Calculated properties

Compound  Space group  System  Theory  Result
rock-salt magnesium telluride  -  +1% equibiaxial strain in (001)  DFT-PBE  energy difference ΔE with respect to the unstrained lattice 1.682 meV atom⁻¹; mean in-plane normal stress in the tension-positive convention 0.955 GPa
Hg2SnSe4  I-4  -2% biaxial strain in the (001) plane  DFT (LDA)  energy difference ΔE with respect to the unstrained lattice 4.062 meV atom⁻¹; mean in-plane normal stress in the tension-positive convention -1.232 GPa
Ge$_{3}$Si  P$\bar{6}$m2  under uniaxial strain of -2% in the [0001] direction  Tersoff (force field)  energy difference ΔE with respect to the unstrained lattice 4.410 meV atom⁻¹; uniaxial stress (+ tensile, − compressive) -3.243 GPa
Cu$_{2}$AgNi  P2  +1.5% equibiaxial strain in (001)  SevenNet-0 (machine-learned potential)  energy difference ΔE with respect to the unstrained lattice 3.673 meV atom⁻¹; mean in-plane normal stress in the tension-positive convention 2.849 GPa
Zn$_{3}$S$_{2}$Se  P3m1  +3% equibiaxial strain in (0001)  PET-OMAD-S (machine-learned potential)  energy difference ΔE with respect to the unstrained lattice 15.69 meV atom⁻¹; mean in-plane normal stress in the tension-positive convention 3.969 GPa
Ti3N2O3  Cmc21  +2.4% biaxial strain in the (001) plane  PET-OMat-S (machine-learned potential)  energy difference ΔE with respect to the unstrained lattice 14.67 meV atom⁻¹; mean in-plane normal stress in the tension-positive convention 8.021 GPa
rutile magnesium difluoride  P4$_{2}$/mnm  under uniaxial strain of -4.5% in the [100] direction  PBE+D3  energy difference ΔE with respect to the unstrained lattice 5.296 meV atom⁻¹; uniaxial stress (+ tensile, − compressive) -2.997 GPa
InSc2GaN4  I-4m2  +3% shear strain between [100] and [001]  PET-OMat-S (machine-learned potential)  energy difference ΔE with respect to the unstrained lattice 3.524 meV atom⁻¹; shear stress τ 3.986 GPa
B$_{2}$NP  Cm  under uniaxial strain of -2.4% in the [001] direction  SevenNet-0+D3(BJ) (machine-learned potential)  energy difference ΔE with respect to the unstrained lattice 4.324 meV atom⁻¹; uniaxial stress (+ tensile, − compressive) -5.941 GPa
γ-GaSe  R3m  -3% biaxial strain in the (0001) plane  DFT (LDA)  energy difference ΔE with respect to the unstrained lattice 17.50 meV atom⁻¹; mean in-plane normal stress in the tension-positive convention -4.150 GPa
ZnBeO$_{2}$  P3m1  +1.5% (0001) biaxial strain, out-of-plane dimension fixed  PET-MAD-S 1.6 (machine-learned potential)  energy difference ΔE with respect to the unstrained lattice 4.379 meV atom⁻¹; mean in-plane normal stress in the tension-positive convention 4.891 GPa
alpha-trilithium nitride  -  +1% equibiaxial strain in (0001)  SevenNet-l3i5+D3(BJ) (machine-learned potential)  energy difference ΔE with respect to the unstrained lattice 1.181 meV atom⁻¹; mean in-plane normal stress in the tension-positive convention 1.749 GPa